First-principles data

Compound; System; Method; Remark; Result
unsupported (011) nanosheet comprising 8 cationic layers of orthorhombic Pca21-ZrO2; polar along c, each face carrying 1 H2O per 38 Å² surface cell; PBEsol on r2SCAN+rVV10 geometries; "not checked against measurements; includes the effect of the field from its faces' net charge; it may have no barrier to the lower form; only metastable"; "surface excess energy per unit area relative to the parent crystal and gaseous H2O at 0 K, averaged over both sides 0.844 J/m²; total energy referenced to the bulk monoclinic (P21/c) crystal and isolated H2O molecules at T = 0 K 301.4 meV per cation"
unsupported (101) nanosheet comprising 8 cationic layers of orthorhombic Pca21-HfO2; bare slab, polar direction along c; PBEsol on r2SCAN+rVV10 geometries; "not checked against measurements; includes the effect of the field from its faces' net charge; it may have no barrier to the lower form; only metastable"; "surface excess energy per unit area relative to the parent crystal, averaged over both sides 1.970 J/m²; excess energy over the monoclinic bulk crystal (space group P21/c) 619.3 meV per cation"
unsupported (011) nanosheet comprising 8 cationic layers of orthorhombic Pca21-Hf0.5Zr0.5O2; polar direction c, Hf/Zr/Hf/Zr plane sequence, each surface loses 3 O and gains as many NH per 37 Å² cell; r2SCAN on r2SCAN+rVV10 geometries; "not checked against measurements; includes the effect of the field from its faces' net charge; it may have no barrier to the lower form; only metastable"; "surface excess energy per unit area, averaged over the top and bottom surfaces and referenced to the crystal and free NH3 and H2O at 0 K 3.099 J/m²; relative energy ΔE with the bulk m-phase (P21/c) and isolated NH3 and H2O at 0 K as reference states 960.7 meV per cation"
unsupported (0001) nanosheet of 5 cation layers taken from the wurtzite polymorph of GaN (P6_3mc); pristine surface; LDA on r2SCAN+rVV10 geometries; "not checked against measurements; unsure, as the film's gap is nearly or fully closed in r2SCAN+rVV10; includes the effect of the field from its faces' net charge; it may have no barrier to the lower form; only metastable"; "surface excess energy per unit area relative to the parent crystal, averaged over both sides 3.168 J/m²; energy difference ΔE relative to the bulk P63mc wurtzite polymorph 694.6 meV per cation"